Computed values

Within PBEsol, a single Ag adatom at a B step (with a triangular microfacet) of Cu(111) (remark: the same calculation in r2SCAN+rVV10 missed its lab check on metal adatoms) is found to have a ΔE_ads at the bottom of the step, from the free atom (negative for exothermic adsorption) of -3.181 eV.